Simulation summary

Q: What does RPBE give for the Cu-doped Σ3 (111)[1-10] coherent twin grain boundary of fcc Al (number of solute atoms per unit GB area = 1.21 nm⁻²) (remark: the same calculation in r2SCAN missed its lab check; the solute's site lies off the boundary plane)?
A: The impurity segregation energy at its preferred segregation site, relative to its preferred site in bulk aluminum (negative if bound) is 0.01 eV.